Calculated properties

## BaZnGa2Al (space group I-4m2, #119), +1% strain applied along the [001] axis
PET-MAD-S 1.6 (machine-learned potential) results
remark: without LO-TO splitting
ω_max(Γ): 253 1/cm

## Pb3SeTe2 (space group Immm, #71), (001) biaxial strain, ε = -1%
LDA results
mean atomic volume: 31 A^3/atom